With r2SCAN+U+rVV10, we obtain for C3H4FeO5 (Pc) a Nv at room temperature of 2.5e+21 cm⁻³ and a ΔE to next VB (same spin) of 0.02 eV.
Calculations on monoclinic MgV4O8 (Cm) with r2SCAN+U yield a formation energy per atom of -2.51 eV atom⁻¹.